Calculated properties

| Formula | Space group | Case | Method | Remark | Result |
|---|---|---|---|---|---|
| the reaction Si2H6* → 2 SiH3* on Si-terminated Mo3Si(110) precovered with 8.9 Cl per nm² | - | 1.35 nm² cell | rev-vdW-DF2 | not checked against measurements; an adsorbed state may be short-lived; the layer rearranges into a higher form than its reference, and a lower one may exist | ΔE of reaction with adsorbates at infinite separation 1.38 eV |
| non-crystalline SiOₓ of composition x = 1.5 (Si44O66 cell) | - | one triplet O2 molecule, at one cell's lowest site, centred 2.82 Å from the nearest atom of the undisturbed glass, closest contact O to O 2.83 Å | r2SCAN+rVV10 | not checked against measurements; the glass is a bond-switching model; the search can miss sites where the gas takes an electron or reacts | dissolution energy (referenced to the free gas, negative if favorable) -0.32 eV; vibrational zero-point contribution to the solution energy E_sol 0.03 eV |
| the reaction Ir(EtCp)(cod)* → Ir(EtCp)* + cod* on Ir(111) precovered with 3.7 CO per nm² | - | 1.61 nm² cell, cod: 1,5-cyclooctadiene | r2SCAN+rVV10//rev-vdW-DF2 | the same calculation in rev-vdW-DF2 missed its lab check on clean surfaces' barriers; the barrier may be too high, as the path starts above the reactants' lowest state; a lower path, on which other bonds change too, may exist; DFT didn't follow the whole path | barrier height from the adsorbed reactant to the transition state 1.80 eV; apparent activation barrier, referenced to the gas-phase reactant -0.01 eV |
| amorphous In-Zn-O with In:Zn = 1:5 | - | O atom (neighbours Zn at 1.99 Å (which has 4 O), Zn at 2.00 Å (4 O), In at 2.09 Å (4 O), In at 2.23 Å (5 O); 2.73 Å from the defect) at interstitial H (charge -1; as H on metal; nearest metals In at 1.8 Å, Zn at 2.7 Å, In at 2.8 Å, Zn at 2.9 Å and Zn at 2.9 Å) | LAK ΔSCF on r2SCAN geometries | not checked against measurements; a learned potential made the glass; usually not the lowest form at this charge; includes a lasting rearrangement of the glass; without the cell's charged background, about 0.2 eV higher per unit of positive charge | O 1s chemical shift in binding energy, referenced to the average of all O sites in the defect-free film 0.39 eV |
| clean (0001) facet of α-phase Al2O3 | - | ordered monolayer of the phosphonic acid C11H26NO3P (R-PO(OH)2 → RPO3H* + H*, R = 11-aminoundecyl, H* on a surface anion), 3.41 molecules per nm², 2 per cell | rev-vdW-DF2 | this kind of calculation missed its lab check; such changes were mostly too negative; protons moved, so the layer isn't quite the equation's product; includes a rearrangement of the surface | work function change upon coating (vacuum level shift, no band bending) -0.52 eV |
| gaseous CHClBr | - | name: bromochloromethyl radical | binary-encounter-Bethe (BEB) theory on G0W0 levels//ωB97X-D3(BJ) | not checked against measurements | electron energy at the peak of the ionisation cross section 66 eV |
| orthorhombic NiSi | Pnma | randomly distributed Nb_Ni substitutional defects, 3.1 per 100 lattice sites, or 6% of the Ni sites, atoms at rest, averaged over directions | r2SCAN + Kubo-Greenwood on PBEsol geometries | - | ρ_res 95.9 μΩ·cm; residual resistivity per unit defect concentration 31 μΩ cm per % of sites |
| a 4-atom Ta cluster on monolayer MoTe2 | - | unreacted with the surface | r2SCAN+rVV10 | this method missed its lab check; the flat form isn't level | E(heaped or upright) − E(flat-lying) -0.91 eV |
| 4H-SiC | P63mc | Ca on Si's site, 4H polytype, charge 0, spin 1, on the quasi-cubic site of Si, about Cs symmetry, nucleus: C with 3 Si at 1.81 to 1.82 Å and 1 Ca at 2.23 Å, 3.72 Å from the atom with the most spin | DD-PBE0 on HSE06 geometries | - | carbon-13 contact hyperfine coupling 7.44 MHz; dipolar ¹³C hyperfine coupling constant T (A∥ = a_iso + 2T) 9.74 MHz; local spin population from Voronoi analysis 0.195 electrons |
| amorphous In-Ga-O with In:Ga = 1:2 | - | O atom (bonded to 3 In and 1 Ga; to 2 In and 1 Ga without the defect; 2.85 Å from the defect) at interstitial H (charge -1; as a hydroxyl; nearest metals Ga at 2.5 Å, Ga at 2.6 Å, In at 2.6 Å, Ga at 2.8 Å and In at 2.8 Å) | HSE06 on r2SCAN geometries | such values missed their lab check; a learned potential made the glass; metals trap two of the electrons, and in HSE06 such forms are almost never as stable as charge +1; includes a lasting rearrangement of the glass | ¹⁷O quadrupolar coupling constant C_Q 2.96 MHz |
| clean Ru(10-10) | - | recoil ejection of Ru from the surface, kick along the outward normal to the Ru atom, which has 10 Ru-Ru bonds to the surface and lies 0.68 Å below the highest atom, 0.92 nm² cell at 0 K | DFT-r2SCAN | this method missed its lab check on differences between elements' cohesive energies; r2SCAN probably overstates the slab's magnetism | neutral Ru removal energy at frozen geometry 8.18 eV |
| Al2MgO4 spinel | - | W substituting for Al | DFT-HSE06 | - | r_min(W–O), charge state q = +3 1.90 Å; W dopant offset from the lattice site at q = +3 0.00 Å; r_min(W–O), charge state q = +2 1.91 Å; W dopant offset from the lattice site at q = +2 0.00 Å; r_min(W–O), charge state q = +1 2.00 Å; W dopant offset from the lattice site at q = +1 0.00 Å |